LaGaSi [C2/m, #12] was studied in r2SCAN+D4+SOC, where its atomic volume equals 22.1 Å3/atom. Within HSE12s, Sn3Si2 [Imm2] (-1% uniaxial strain along [010]) is found to have an atomic volume of 28.3 Å3/atom. Within HSE, ZnCdAlGa₃O₈ [P1̄, #2] is found to have an atomic volume of 10.6 Å3/atom. Within N12, ScAlN₂ [P4/mmm, #123] is found to have an atomic volume of 9.7 Å3/atom. AgCd₂GaSe₄ [I4̄, #82] was studied in GGA-PBEsol, where its atomic volume equals 26.2 Å3/atom. Within PET-OMat-S (machine-learned potential), Y4RuAg3 [P4/mmm] is found to have an atomic volume of 23.0 Å3/atom. TaMoRuPt [Ama2, #40] was studied in SG4, where its atomic volume equals 15.4 Å3/atom. Within r²SCAN, Cd3N2 [C2/m] is found to have an atomic volume of 15.1 Å3/atom. Mg₂SiS₄ [Fd3̄m, #227] was studied in r²SCAN, where its atomic volume equals 18.8 Å3/atom. InAuNiSn [P3m1, #156] was studied in optB88-vdW, where its atomic volume equals 20.2 Å3/atom. Co₂HfSi₂ [I4/mmm, #139] ((100) in-plane biaxial strain of -0.75%) was studied in GGA-PBEsol, where its atomic volume equals 12.9 Å3/atom. Within PET-OMat-S (machine-learned potential), La₃Tl₂Al [C2/m, #12] is found to have an atomic volume of 30.5 Å3/atom.